First-principles data

DD-RSH-CAM gives the point defect Ar(i) in β-yttrium fluoride (remark: this charge state isn't settled) a closest argon–fluorine distance, charge state +2 of 2.62 Å, a closest argon–fluorine distance, charge state 0 of 2.62 Å, a closest argon–fluorine distance, charge state -2 of 2.62 Å and a closest argon–fluorine distance, charge state -4 of 2.63 Å.

HSE06 hybrid DFT gives interstitial Ar in α-AlF3 [R-3c] a closest argon–fluorine distance, charge state +1 of 2.06 Å and a closest argon–fluorine distance, charge state 0 of 2.39 Å.